Calculated properties

| crystal | space group | case | functional | result |
|---|---|---|---|---|
| B2 RuAl | Pm-3m | -2.4% uniaxial strain along [001] | DFT (LDA) | D(E) averaged from about 0.2 eV below to about 0.2 eV above E_F 0.759 states/eV per atom; average Fermi velocity 5.787 10⁵ m/s |
| BeHgGe2As4 | I-42m | - | PET-OMat-S (machine-learned potential) | G_Hill 34.85 GPa; aggregate Young's modulus Y (VRH) 87.52 GPa; stiffness matrix element C11 95.76 GPa; stiffness matrix element C12 44.54 GPa; stiffness matrix element C13 42.92 GPa; stiffness matrix element C33 85.99 GPa |
| AuCrZr2 | Fm-3m | - | PET-OMat-S (machine-learned potential) | polycrystalline longitudinal sound velocity 3.637 km s⁻¹; polycrystalline transverse sound velocity 1.675 km s⁻¹; θ_D^el 212.0 K |
| AlVGe | P4/nmm | - | DFT (r2SCAN) | ρ_0λ along c 42.12 10⁻¹⁶ Ω m² |